DFT results

Compound; Space group; System; Functional; Remark; Result
orthorhombic B2Fe3Mn; Fmm2, No. 42; -; r²SCAN+rVV10; -; "DOS near EF (about ±0.4 eV) 0.523 states/eV per atom; degree of spin polarisation around EF -18.95 %; largest single-site spin moment (m_max) 2.692 μB"
tetragonal AlCu6Ta; P4/mmm, No. 123; at the lattice parameters of TaPd6Al; HSE06; -; calculated Eg 0.00 eV
CaMg3Rh4N4; I-42m; -; HSE06; -; E_form -0.30 eV/atom
Ba2Lu2O5; Ima2; -; LDA; doubtful: it includes the strain energy of another functional's geometry; E_form -3.38 eV/atom